* Ni2Re5MnY4Si8 (space group #121): GGA-PBEsol density of states within about 0.4 eV of the Fermi level 0.643 states/eV per atom, spin polarisation near the Fermi level -3.26 %, largest spin moment on one atom 2.279 μB, energy of mixing from Y2Mn3NiSi4 and Y2Re3NiSi4 in the P-4m2 structure 3.997 meV/atom
* SnRu2Zr (space group #123), neutral point defect Zr_Ru, calculated in a cell of 32 atoms: GGA-PBEsol (remark: doubtful: the moment doesn't fit the electron count, so bands are partly filled on this k-mesh) net spin moment of the cell 0.829 μB, largest spin moment on one atom 0.334 μB
* MnCs2Se2 (space group #72), neutral point defect v_Mn, 30-atom supercell, elemental reference states: r2SCAN+rVV10 (remark: not the ground state; doubtful: it includes the strain energy of another functional's geometry) formation energy 2.84 eV
* Hf3TiSe5Te3 (space group P3m1), Cl substituting for Se (site 5 of 5), 5% Cl: rVV10 density of states within about 0.4 eV of the Fermi level 0.377 states/eV per atom
* CoCuSn6 (space group R-3): GGA-PBEsol lowest optical phonon at the zone centre (negative if imaginary) 33.65 cm⁻¹
* Nb4Pd7Pt5 (space group Cm): optB88-vdW (remark: doubtful: it includes the strain energy of another functional's geometry) energy of mixing from NbPt3 and NbPd3 in the Pmmn structure -32.50 meV/atom
* Cu4AgTi3 (space group #25), neutral point defect v_Cu (next to 4 Cu and 8 Ti), calculated in a cell of 32 atoms: r²SCAN mean outward shift of the defect site's first shell of neighbours -0.025 Å, largest shift of a host atom 0.184 Å
* InAl2As2Sb (space group Pm), Sn substituting for In (next to 3 As and 1 Sb), 1 in 4: SevenNet-l3i5+D3(BJ) (machine-learned potential) substitution energy 0.49 eV
* Y2PtSi3 (space group P6/mmm), Zr substituting for Y (next to 12 Si), 1 in 8: GGA-PBEsol density of states within about 0.4 eV of the Fermi level 0.328 states/eV per atom
* AlCu2Ti (space group #225), point defect Ca_Ti, 1 in every 8 substituted: r²SCAN lattice constant a 6.028 Å, mean distance from the doped site to its 8 nearest neighbours 2.729 Å, change in volume per atom 2.412 %
* AgYSSe (space group #166), point defect P_S, 1 in every 8 substituted: r2SCAN+D3(BJ)-ATM net spin moment of the cell 1 μB, largest spin moment on one atom 0.404 μB
* Ga3Rh4Cr (space group #166), neutral point defect v_Rh (14-fold site), calculated in a cell of 32 atoms: vdW-DF2 density of states within about 0.4 eV of the Fermi level 0.570 states/eV per atom, spin polarisation near the Fermi level 42.44 %, net spin moment of the cell 12.72 μB, largest spin moment on one atom 3.040 μB
* CdBaS2(001) slab (space group #62), 20.7 Å thin film: HSE06 ionization potential 6.45 eV
* MoSi2 (space group #62), point defect Re_Mo, dopant: Re, 25%: r²SCAN density of states within about 0.4 eV of the Fermi level 0.183 states/eV per atom
* CaRu4Sn6 (space group I-42m), (001) surface, 9.8 Å film: LDA density of states within about 0.2 eV of the Fermi level 0.781 states/eV per atom
* Zn8Ta(100) slab (space group #139), 16.3 Å thin film: WC work function 3.95 eV